DFT results

According to LDA, a (110) slab of lithium iodide (LiI) (~10 Å thick, outermost Li replaced by Ag) has a valence band maximum below the vacuum level of 6.11 eV.

According to r2SCAN, Ir2 O8 Ti1 W1 [Immm, orthorhombic] has a formation energy of -1.84 eV/atom.